Simulation summary

MgO (magnesium oxide) in Fm-3m, complex formed by a vacancy on the Mg sublattice and N at the O position, charge +1, spin 1, about Cs symmetry, nucleus: Mg with 5 O at 1.94 to 2.16 Å and 1 N at 2.17 Å, 2.17 Å from the atom with the most spin / r2SCAN on HSE06 geometries / quadrupole coupling eQVzz/h of ²⁵Mg 3.64 MHz / net spin on the atom (in its Voronoi cell) 0.024 electrons